{"compound": "TiAuB", "space_group": "Cmcm", "method": "PET-OMAD-S (machine-learned potential)", "shear modulus (Hill average) [GPa]": 106.0, "Young's modulus (Hill average) [GPa]": 268.2, "Poisson's ratio (Hill average)": 0.265, "longitudinal speed of sound in a polycrystal [km/s]": 5.372, "transverse speed of sound in a polycrystal [km/s]": 3.037, "elastic Debye temperature [K]": 435.5}
{"compound": "In2Si2TeS5", "space_group": "Cm", "method": "SevenNet-l3i5+D3(BJ) (machine-learned potential)", "shear modulus (Hill average) [GPa]": 16.47, "Young's modulus (Hill average) [GPa]": 42.18, "highest zone-centre vibration of the computed cell [cm⁻¹]": 563.5, "energy of mixing from InSiTe3 and InSiS3 in the P-31m structure [meV/atom]": 6.591, "Poisson's ratio (Hill average)": 0.281}
{"compound": "Mg4Pt2SnGe", "space_group": "P-6m2", "method": "PET-MAD-S 1.6 (machine-learned potential)", "shear modulus (Hill average) [GPa]": 42.21, "Young's modulus (Hill average) [GPa]": 109.4, "elastic constant C11 [GPa]": 173.9, "elastic constant C12 [GPa]": 103.9, "elastic constant C13 [GPa]": 31.34, "elastic constant C33 [GPa]": 145.8}
{"compound": "Y2SbO2", "space_group": "I4/mmm", "method": "MACE-MPA-0 (machine-learned potential)", "shear modulus (Hill average) [GPa]": 30.70, "Young's modulus (Hill average) [GPa]": 82.64, "elastic constant C11 [GPa]": 131.9, "elastic constant C12 [GPa]": 87.79, "elastic constant C13 [GPa]": 55.87, "elastic constant C33 [GPa]": 143.7}
{"compound": "Hf5FeS6", "space_group": "P-31m", "method": "PET-OMat-S (machine-learned potential)", "remark": "not the ground state", "shear modulus (Hill average) [GPa]": 85.84, "Young's modulus (Hill average) [GPa]": 212.1, "highest zone-centre vibration of the computed cell [cm⁻¹]": 357.2, "Poisson's ratio (Hill average)": 0.235, "longitudinal speed of sound in a polycrystal [km/s]": 5.113, "transverse speed of sound in a polycrystal [km/s]": 3.008}
{"compound": "Mg4CuAl", "space_group": "I422", "method": "PET-OMat-S (machine-learned potential)", "shear modulus (Hill average) [GPa]": 17.49, "Young's modulus (Hill average) [GPa]": 46.98, "elastic constant C11 [GPa]": 63.10, "elastic constant C12 [GPa]": 49.30, "elastic constant C13 [GPa]": 33.80, "elastic constant C33 [GPa]": 90.57}
{"compound": "LaTiSiGe2", "space_group": "I-4m2", "method": "PET-OMat-S (machine-learned potential)", "shear modulus (Hill average) [GPa]": 47.12, "Young's modulus (Hill average) [GPa]": 118.9, "elastic constant C11 [GPa]": 147.2, "elastic constant C12 [GPa]": 65.21, "elastic constant C13 [GPa]": 57.61, "elastic constant C33 [GPa]": 106.4}
{"compound": "In2Si2O7", "space_group": "C2/m", "method": "r2SCAN meta-GGA", "shear modulus (Hill average) [GPa]": 69.46, "Young's modulus (Hill average) [GPa]": 183.6, "Poisson's ratio (Hill average)": 0.322, "longitudinal speed of sound in a polycrystal [km/s]": 7.274, "transverse speed of sound in a polycrystal [km/s]": 3.731, "elastic Debye temperature [K]": 542.9}
{"compound": "KTlTeSe4", "space_group": "Cm", "method": "PET-OMat-S (machine-learned potential)", "shear modulus (Hill average) [GPa]": 8.10, "Young's modulus (Hill average) [GPa]": 20.96, "Poisson's ratio (Hill average)": 0.293, "longitudinal speed of sound in a polycrystal [km/s]": 2.305, "transverse speed of sound in a polycrystal [km/s]": 1.246, "elastic Debye temperature [K]": 131.5}
{"compound": "HfNb2N", "space_group": "P4/nmm", "method": "MACE-MPA-0 (machine-learned potential)", "shear modulus (Hill average) [GPa]": 45.22, "Young's modulus (Hill average) [GPa]": 126.7, "elastic constant C11 [GPa]": 320.2, "elastic constant C12 [GPa]": 166.6, "elastic constant C13 [GPa]": 152.9, "elastic constant C33 [GPa]": 326.0}
{"compound": "Cs2Ge2TeSeS4", "space_group": "P1", "method": "DFT (PBEsol)", "shear modulus (Hill average) [GPa]": 5.30, "Young's modulus (Hill average) [GPa]": 13.55, "highest zone-centre vibration of the computed cell [cm⁻¹]": 480.1, "energy of mixing from CsGeTeS2 and CsGeSeS2 in the P1 structure [meV/atom]": 6.268, "Poisson's ratio (Hill average)": 0.279, "longitudinal speed of sound in a polycrystal [km/s]": 2.140}
{"compound": "In6GaSb7", "space_group": "R3m", "method": "PET-MAD-S 1.6 (machine-learned potential)", "shear modulus (Hill average) [GPa]": 21.71, "Young's modulus (Hill average) [GPa]": 55.97, "elastic constant C11 [GPa]": 77.16, "elastic constant C12 [GPa]": 28.99, "elastic constant C13 [GPa]": 25.25, "elastic constant C33 [GPa]": 84.26}
{"compound": "SrCa2Cd3Se6", "space_group": "C2", "method": "PET-OMat-S+D3(BJ) (machine-learned potential)", "shear modulus (Hill average) [GPa]": 27.26, "Young's modulus (Hill average) [GPa]": 70.38, "highest zone-centre vibration of the computed cell [cm⁻¹]": 214.6, "Poisson's ratio (Hill average)": 0.291, "longitudinal speed of sound in a polycrystal [km/s]": 4.120, "transverse speed of sound in a polycrystal [km/s]": 2.237}
{"compound": "In2Al2As3Bi", "space_group": "Amm2", "method": "PET-OMAD-S (machine-learned potential)", "shear modulus (Hill average) [GPa]": 22.77, "Young's modulus (Hill average) [GPa]": 59.61, "Poisson's ratio (Hill average)": 0.309, "longitudinal speed of sound in a polycrystal [km/s]": 3.900, "transverse speed of sound in a polycrystal [km/s]": 2.051, "elastic Debye temperature [K]": 226.2}
{"compound": "Ga3AlAs3Sb", "space_group": "R3m", "method": "DFT (PBEsol)", "shear modulus (Hill average) [GPa]": 37.50, "Young's modulus (Hill average) [GPa]": 94.12, "elastic constant C11 [GPa]": 119.9, "elastic constant C12 [GPa]": 39.40, "elastic constant C13 [GPa]": 31.85, "elastic constant C33 [GPa]": 130.3}
{"compound": "RbZnAs", "space_group": "P-6m2", "method": "DFT (PBEsol)", "shear modulus (Hill average) [GPa]": 23.04, "Young's modulus (Hill average) [GPa]": 56.47, "elastic constant C11 [GPa]": 97.90, "elastic constant C12 [GPa]": 30.74, "elastic constant C13 [GPa]": 7.56}
{"compound": "CaPtN", "space_group": "P4_2/mmc", "method": "SevenNet-l3i5 (machine-learned potential)", "shear modulus (Hill average) [GPa]": 40.40, "Young's modulus (Hill average) [GPa]": 106.0, "elastic constant C11 [GPa]": 277.4, "elastic constant C12 [GPa]": 69.77, "elastic constant C13 [GPa]": 50.83, "elastic constant C33 [GPa]": 85.58}
{"compound": "HgAl4As4S", "space_group": "R3m", "method": "MACE-MPA-0 (machine-learned potential)", "shear modulus (Hill average) [GPa]": 28.47, "Young's modulus (Hill average) [GPa]": 75.47, "elastic constant C11 [GPa]": 115.3, "elastic constant C12 [GPa]": 51.50, "elastic constant C13 [GPa]": 46.59, "elastic constant C33 [GPa]": 129.1}
{"compound": "Nb6VAl", "space_group": "Cmmm", "method": "PET-MAD-S 1.6 (machine-learned potential)", "shear modulus (Hill average) [GPa]": 49.03, "Young's modulus (Hill average) [GPa]": 131.4, "Poisson's ratio (Hill average)": 0.341, "longitudinal speed of sound in a polycrystal [km/s]": 5.157, "transverse speed of sound in a polycrystal [km/s]": 2.536, "elastic Debye temperature [K]": 327.8}
{"compound": "CaAl2Te4", "space_group": "Cccm", "method": "PET-OMat-S (machine-learned potential)", "shear modulus (Hill average) [GPa]": 10.69, "Young's modulus (Hill average) [GPa]": 28.03, "Poisson's ratio (Hill average)": 0.311, "longitudinal speed of sound in a polycrystal [km/s]": 2.974, "transverse speed of sound in a polycrystal [km/s]": 1.557, "elastic Debye temperature [K]": 162.5}
{"compound": "GaVO4", "space_group": "F-43m", "method": "PET-OMat-S+D3(BJ) (machine-learned potential)", "shear modulus (Hill average) [GPa]": 18.26, "Young's modulus (Hill average) [GPa]": 51.28, "elastic constant C11 [GPa]": 103.6, "elastic constant C12 [GPa]": 82.00, "elastic constant C44 [GPa]": 25.94, "Poisson's ratio (Hill average)": 0.404}
{"compound": "BaAs2", "space_group": "C2/c", "method": "HSE06 hybrid DFT", "shear modulus (Hill average) [GPa]": 8.45, "Young's modulus (Hill average) [GPa]": 23.87, "Poisson's ratio (Hill average)": 0.412, "longitudinal speed of sound in a polycrystal [km/s]": 3.193, "transverse speed of sound in a polycrystal [km/s]": 1.233, "elastic Debye temperature [K]": 136.1}
{"compound": "HfNbMo2", "space_group": "P4/mmm", "method": "PET-OMAD-S (machine-learned potential)", "shear modulus (Hill average) [GPa]": 38.21, "Young's modulus (Hill average) [GPa]": 106.4, "elastic constant C11 [GPa]": 250.6, "elastic constant C12 [GPa]": 129.1, "elastic constant C13 [GPa]": 124.5, "elastic constant C33 [GPa]": 232.4}
{"compound": "HfRhNiCu", "space_group": "Pmmm", "method": "PET-OMat-S (machine-learned potential)", "shear modulus (Hill average) [GPa]": 85.69, "Young's modulus (Hill average) [GPa]": 221.7, "Poisson's ratio (Hill average)": 0.293, "longitudinal speed of sound in a polycrystal [km/s]": 4.962, "transverse speed of sound in a polycrystal [km/s]": 2.682, "elastic Debye temperature [K]": 369.2}